DFT results

## FrZnAmTe3 (Cmcm)
r2SCAN+rVV10 results
Fermi-level DOS including spin-orbit effects: 0.51 per eV per atom

## Ra2PuS6 (P42/nmc)
r2SCAN+rVV10 shifted to the HSE06 gap results
long-wavelength refractive index: 2.53
electronic dielectric constant: 6.40
optical constant n at 589 nm: 2.45
long-wavelength birefringence: 0.083
Δn(589 nm): 0.634
optical absorption edge at 1 μm⁻¹ (direct transitions only): 1.56 eV